Crystal	Space group	System	Method	Remark	Result	expt.
La2VTe4	P21/c	-	r²SCAN+rVV10	-	density 6.06 g/cm³; energy above competing phases 100 meV/atom; cohesive energy 4.77 eV/atom	-
ammonium trifluorocuprate(II) (NH$_{4}$CuF$_{3}$)	No. 33	-	a study of an altermagnet's splitting in HSE06 (with r²SCAN's k-mesh correction)	from a coarse k-mesh	mean altermagnetic splitting in HSE06 0.004 eV	-
Li2Sc3AsS4	R-3m	-	HSE06	-	theoretical band gap 0.00 eV	-
GaMn$_{2}$Li	No. 225	-	r²SCAN	-	shear modulus 55 GPa; Young's modulus 130 GPa	-
FeZn$_{3}$O$_{4}$	No. 123	-	r²SCAN+U	the magnetic order is undecided	largest atomic moment 3.43 μB; magnetisation 0.00 T	-
orthorhombic manganese monophosphide	No. 62	-	r²SCAN+rVV10	-	formation energy -0.60 eV per atom	formation enthalpy = -23 kcal/mol (298 K)
Rb2Ti2C9S4	P-3m1	double counting: fixed, bands: r2scan, kelvin: 600	r²SCAN+DMFT at 600 K with a fixed double counting, paramagnetic	-	paramagnet's gap by DMFT 0.0 eV; paramagnet's largest lasting local moment along one axis by DMFT 0.47 μB; largest instantaneous local moment along one axis by DMFT 1.50 μB	-
cobalt metaborate (CoB$_{2}$O$_{4}$)	No. 9	-	r²SCAN+U	-	volume 8.4 Å³ per atom	-